Simulation summary

At the r2SCAN meta-GGA level, CuGaS2 (Pmn2_1, #31) shows a density of states within about 0.4 eV of the Fermi energy of 0.030 states/eV per atom.